DFT results

Formula	Space group	Method	Result
CdCaS2O8	Amm2	PBEsol	calculated bandgap 3.49 eV
ordered HgS0.5Se0.5	R3m	LDA	ρ 8.033 g/cm³; mean NN distance 2.551 angstrom; lattice constant a 4.211 angstrom; average of the 4 shortest interatomic distances from the Hg site 2.582 angstrom